First-principles data

compound; space group; method; result
Sr2Al3O6F; P-1; DFT-r2SCAN; "band gap pressure coefficient 62.4 meV/GPa; calculated volume deformation potential of the band gap aV -5.38 eV; calculated direct band gap deformation potential ∂Eg,dir/∂ln V -5.73 eV; hydrostatic bulk modulus 86.2 GPa"
Au2InPt; I-4m2; DFT-r2SCAN; "real dielectric function ε1(633 nm) -1.5; ε″(633 nm) 14"